Formula & Symmetry & System & Functional & Remark & Result \\
\hline
Ca2MgSbBi & Cmc21 & (010) surface, 8.7 Å film & TASK & - & electron affinity (EA) 1.81 eV \\
Hf$_2$Zr$_2$TiN$_5$ & I4mm & neutral Hf vacancy (site 1 of 2), 50-atom cell & DFT-r2SCAN & - & mean outward NN displacement Δr around the defect 0.110 Å; maximum atomic displacement in the host lattice 0.128 Å \\
Zr$_2$MoSi$_6$ (001) surface & C222 & 13.4 Å film & DFT-r2SCAN & - & mean NN distance 2.572 Å; distance between the top and bottom atomic planes of the slab 11.38 Å; smallest interatomic separation 2.516 Å \\
Cd$_5$S$_3$SeTe (100) surface & Imm2 & 4.3 Å film & DFT-HSE06 & - & electron affinity (EA) 3.41 eV \\
CdHg$_2$Te$_3$ (110) surface & F222 & 6.0 Å film & DFT-PBEsol & - & γ$_{surf}$ 0.02 J/m² \\
Ta$_2$GaC MAX phase & - & Al at the Ta position, 1 in 16 & DFT-PBEsol & - & length of lattice vector a 3.087 Å; c lattice constant 13.52 Å; mean dopant-site bond length (CN = 3) 2.113 Å; relative change in mean atomic volume -0.422 % \\
Au$_2$AsPO$_8$ & P-4 & - & DFT-HSE06 & - & calculated energy gap 3.45 eV \\
Ca3Cu8Ga3 & P-1 & Y substituting for Ca (15-fold site), 1 in 6 & MACE-MPA-0 (machine-learned potential) & - & substitution energy -0.58 eV \\
NaGaAs & C2/m & neutral Ga on the As site, 36-atom cell, from the pure elements & SevenNet-0 (machine-learned potential) & - & energy of formation 1.09 eV \\
Sr2MgAu & P4/mmm & - & DFT (LDA) & doubtful & average Fermi velocity 4.034 10⁵ m/s \\
Ni$_2$TeSe$_3$ & - & neutral Ni vacancy (next to 4 Se and 2 Te) in a sheet, 36-atom cell & DFT-HSE06 & - & density of states within about 0.4 eV of the Fermi energy 0.264 states/eV per atom \\
Mg$_4$YPt$_5$ & P4/mmm & neutral Pt vacancy (site 1 of 3), 40-atom cell, from the pure elements & PET-OMAD-S (machine-learned potential) & - & energy of formation 1.66 eV \\
CdHg$_2$ZnS$_4$ & R3m & Ga at the Zn position, 1 in 4 & DFT-HSE06 & doubtful: it includes the strain energy of another functional's geometry & substitution energy 1.12 eV \\
Si$_8$CGe$_7$ & Cm & Sb at the Si position (site 6 of 6), 1 in 24 & DFT-HSE06 & - & calculated maximum gap around the Fermi energy 0.493 eV; calculated energy gap between occupied and unoccupied states 0.000 eV \\
MgPd$_4$Zn$_3$ & P4/mmm & - & DFT-HSE06 & - & density of states within about 0.4 eV of the Fermi energy 0.193 states/eV per atom \\
NbCu$_2$Zn$_3$ & P4/mmm & - & DFT-r2SCAN & - & density of states within about 0.2 eV of the Fermi energy 0.364 states/eV per atom \\
3R-AgInO$_2$ & - & - & DFT-HSE06 & doubtful & harmonic average of the effective mass of holes over crystal directions 1.265 m_e \\
Hg2Zn5Se2Te5 & P1 & Ga substituting for Hg (next to 4 Te), 1 in 4 & rMS-RPBEl & doubtful: it includes the strain energy of another functional's geometry & substitution energy 0.43 eV \\
Sc2TiZn3 & P4/mmm & - & DFT-r2SCAN & - & V/N 17.3 Å³/atom \\
Pb4CdS5 & Immm & (100) surface, 8.2 Å film & HISS & doubtful: it includes the strain energy of another functional's geometry & γ$_{surf}$ 0.30 J/m² \\
VPtGa & I4mm & neutral Pt on the Ga site, 27-atom cell, from the pure elements & PET-MAD-S 1.6 (machine-learned potential) & - & energy of formation -0.44 eV \\
Cd$_2$Zn$_3$SSe$_4$ & C2 & neutral Zn on the Cd site, 40-atom cell, from the pure elements & PET-MAD-S 1.6+D3(BJ) (machine-learned potential) & - & energy of formation -0.20 eV \\
ScMnFe$_4$ & F-43m & neutral Fe on the Mn site, 24-atom cell, from the pure elements & MACE-MPA-0 (machine-learned potential) & - & energy of formation 0.19 eV \\
MgTe & F-43m & Ga substituting for Mg, 1 in 16 & DFT-PBEsol & doubtful & total magnetic moment per cell 0.500 μ_B; maximum site-projected spin moment 0.118 μ_B \\